DFT results

DFT-r2SCAN run on Ag₂AlGaSSe₃ [P1, no. 1] finished: mh* (harmonic average over directions) = 0.463 mₑ, 50th-percentile optical transition energy = 5.603 eV, enthalpy of mixing ΔH_mix from the C2 end members Ag₂Al₂SSe₃ and Ag₂Ga₂SSe₃ = 1.427 meV atom⁻¹
DFT-PBEsol run on MgY₃Sc₃Se₈ [R3̄m, no. 166], neutral interstitial H atom, 30 atoms per supercell finished: density of states N(E) averaged over approximately EF ± 0.4 eV = 0.307 states/eV per atom
DFT-r2SCAN run on RbLiCdS₂ [I4̄m2, no. 119], neutral Li-on-Cd antisite, 25 atoms per supercell (remark: doubtful: the moment doesn't fit the electron count, so bands are partly filled on this k-mesh) finished: net spin magnetization integrated over the cell = 0.707 Bohr magnetons, largest on-site spin moment = 0.071 Bohr magnetons
DFT-r2SCAN run on K₂HgGeSe₄(1 0 0) surface [I4̄2m, no. 121], 7.9 Å thick finished: E_surf = 0.22 J m⁻²
SG4 run on Pt₂Cu₁₃(0 0 1) surface [P1̄, no. 2], 10.9 Å thick finished: E_vac − EF = 4.59 eV
DFT-HSE06 run on Cd₃ZnSe₄ [Pmm2, no. 25], Hg-on-Zn substitution, sublattice concentration 1/4 finished: theoretical largest gap near EF = 1.458 eV, theoretical HOMO-LUMO gap = 1.458 eV
DFT-PBEsol run on Ca3Ga4Al2 [C2/m], (010) surface, 6.6 Å film finished: E_vac − EF = 3.75 eV
DFT-PBEsol run on PbCd₃Se₂Te₂ [Amm2, no. 38] finished: compression modulus = 39 GPa
PET-OMAD-S (machine-learned potential) run on K₂HfH₆ [P6̄2m, no. 189], Cs-on-K substitution, sublattice concentration 1/12 finished: substitution energy = 0.36 eV
MACE-MPA-0 (machine-learned potential) run on Hf₂AlGa₅ [Cmmm, no. 65] finished: Voigt–Reuss–Hill shear modulus = 75.81 GPa, VRH-averaged elastic modulus E = 183.7 GPa, highest zone-center phonon frequency of the computed cell = 328.0 cm-1, enthalpy of mixing ΔH_mix from the I4/mmm end members HfGa₃ and HfAl₃ = 13.82 meV atom⁻¹, ν_VRH = 0.212, longitudinal sound velocity vl (polycrystalline) = 4.809 km s⁻¹
SevenNet-l3i5+D3(BJ) (machine-learned potential) run on Cd3Zn4S7 [Cm], neutral S vacancy (site 4 of 7), 28-atom cell, from the pure elements finished: formation energy E_f = 2.77 eV
rev-vdW-DF2 run on Cd₃PbS₄ [Pm3̄m, no. 221] finished: mean atomic volume = 21.9 Å3/atom
HISS run on HfTi3Ni3Si5 [Pm] finished: density of states N(E) averaged over approximately EF ± 0.4 eV = 0.441 states/eV per atom
DFT-HSE06 run on LaRuFeP₂(1 0 0) surface [I4̄m2, no. 119], 9.8 Å thick (remark: doubtful: it includes the strain energy of another functional's geometry) finished: E_surf = 1.82 J m⁻²
PET-MAD-S 1.6 (machine-learned potential) run on KGaPo₂ [I4/mcm, no. 140] finished: formation enthalpy = -0.67 eV/atom
DFT-r2SCAN run on BaTiAs₂O₈ [P3̄, no. 147], neutral As monovacancy, 36 atoms per supercell finished: average outward movement of the atoms coordinating the defect site = -0.415 Å, maximum host-atom displacement Δr_max = 1.673 Å